Computed values

Calculations on the Mössbauer hyperfine parameters of 193Ir in Sr7CaIr2O12 (R32) with r2SCAN meta-GGA yield an iridium isomer shift referenced to metallic iridium of -0.89 mm/s.
With r2SCAN meta-GGA, we obtain for the Mössbauer hyperfine parameters of 193Ir in Ti5Co4Ir (P4/mmm) an iridium isomer shift referenced to metallic iridium of 1.37 mm/s.